interstitial oxygen near the interfaces of a HfO₂/SiO₂ bilayer dielectric on Si(001), amorphous SiO₂ side, 1.1 Å from Si/SiO₂ interface 1 at the upper Si(001) face, 0 charge state bonded to 2 Si, -2 state to 2 Si | HSE (remark: one site in one model; shallow levels aren't counted; the defect moves or rebonds away from this site; its depth differs with its charge) | stable charge state at the Si VBM: 0.00 e | defect charge state with the Fermi level at the Si conduction band edge: -2 e
C on Si's site with added H near the interface of SiO2 on Si(001), 3.8 Å into the Si from interface 1 | HISS (remark: one site in one model; shallow levels aren't counted) | stable charge state at the Si VBM: 0.00 e | defect charge state with the Fermi level at the Si conduction band edge: -1 e